## Pb2Si4C3Ge3 (space group P3m1)
DFT-LDA results
remark: doubtful: it includes the strain energy of another functional's geometry
formation energy: 0.46 eV/atom

## In3ScO6 (space group R3)
DFT (PBE) results
formation energy: -1.99 eV/atom

## Ca3Co2Si4O14 (space group Cm)
PBE+U results
formation energy: -2.91 eV/atom

## ordered GeS1.75Se0.25 (space group R3m)
RPBE results
remark: doubtful: it includes the strain energy of another functional's geometry
formation energy: -0.04 eV/atom

## K3TaNb2O9 (space group P4mm)
DFT (PBEsol) results
formation energy: -2.68 eV/atom

## ZnSnO3 (zinc tin trioxide) (space group R3c)
DFT-LDA results
remark: doubtful: it includes the strain energy of another functional's geometry
formation energy: -1.84 eV/atom

## Ga3As2P (space group I-4m2)
DFT (PBE) results
formation energy: -0.37 eV/atom

## NaAgCl2 (space group P3m1)
DFT (PBEsol) results
formation energy: -1.12 eV/atom

## AgCNS (space group P63mc)
PET-MAD-S 1.6 (machine-learned potential) results
formation energy: 0.19 eV/atom
experiment: AgCNS (thiocyanate, C2/c): formation enthalpy = 21 kcal/mol (298 K)

## Ag2In (space group P63/mmc)
optB88-vdW results
remark: doubtful: it includes the strain energy of another functional's geometry
formation energy: 0.01 eV/atom

## AlCdInO4 (space group R3m)
DFT-LDA results
formation energy: -2.23 eV/atom

## CsFeSiO4 (space group Pna21)
PBE+U results
formation energy: -2.52 eV/atom